Calculated properties

Task: estimate the MACE-MPA-0+D3(BJ) (machine-learned potential) result for a (001)-oriented N4OSr8 surface in F-43m (5.4 Å thick).
Answer: surface energy σ 0.44 J m-2

Q: What does DFT-PBEsol give for the (11-20) surface of Cd4HgS2Se3 in R3m (4.2 Å film)?
A: The surface energy σ is 0.27 J m-2.

Q: What does MACE-MPA-0 (machine-learned potential) give for a (101)-oriented Al5NiRu4 surface in P4/mmm (11.7 Å thick)?
A: The surface energy σ is 2.60 J m-2.

Q: What does r2SCAN+SOC give for a (001)-oriented B1 yttrium monosulfide surface (10.9 Å thick) (remark: doubtful: it includes the strain energy of another functional's geometry)?
A: The surface energy σ is 0.71 J m-2.

Task: estimate the DFT-r2SCAN result for the (0001) surface of Ca2Mg4Zn in R-3m (7.4 Å film).
Answer: surface energy σ 0.69 J m-2

Q: What does DFT-r2SCAN give for the (11-20) surface of SrNi2Ge in R-3m (4.1 Å film)?
A: The surface energy σ is 1.19 J m-2.

Task: estimate the DFT-r2SCAN result for the (110) surface of ScTiIrNi in F-43m (8.8 Å film).
Answer: surface energy σ 1.54 J m-2

Task: estimate the r2SCAN+D3(BJ)-ATM+SOC result for a (010)-oriented Al2In2PSb3 surface in Cm (8.7 Å thick) (remark: doubtful: it includes the strain energy of another functional's geometry).
Answer: surface energy σ 0.65 J m-2

Task: estimate the DFT-PBEsol result for the (001) surface of SrCrO4 in I41/a (12.3 Å film).
Answer: surface energy σ 0.40 J m-2

Task: estimate the r2SCAN+SOC result for the (100) surface of Sc3Se2S in Immm (7.5 Å film).
Answer: surface energy σ 0.98 J m-2

Task: estimate the PET-OMat-S (machine-learned potential) result for the (100) surface of Fe2Al in I4/mmm (7.2 Å film).
Answer: surface energy σ 2.31 J m-2

Q: What does WC give for a (110)-oriented CdSe2Sn surface in P4/mmm (11.6 Å thick) (remark: doubtful: it includes the strain energy of another functional's geometry)?
A: The surface energy σ is 0.28 J m-2.